We ran rev-vdW-DF2 on RuCl2(CO) adsorbed on Cl-precovered Ru(0001) with 5.9 Cl atoms per nm² (slab area 1.02 × 10⁻¹⁴ cm² per cell) (remark: an adsorbed state may be short-lived) and found that its shortest bond from adsorbate Ru to surface Ru is 2.45 Å, its minimum adsorbate–surface Cl–Ru distance is 2.39 Å, its adsorbate Ru–C bond length is 1.84 Å, its adsorbate C–O bond length is 1.16 Å and its longest intra-adsorbate Ru-Cl bond length is 2.35 Å.